PBE+D3(BJ) run on HfSSe, atomically thin sheet, bilayer, parallel stacking, S over Hf finished: theoretical VBM–CBM gap = 0.56 eV
HSEsol run on cadmium bromide, atomically thin sheet, two monolayers stacked with a 180° twist, bromine above bromine finished: conduction band minimum below the vacuum level = 3.80 eV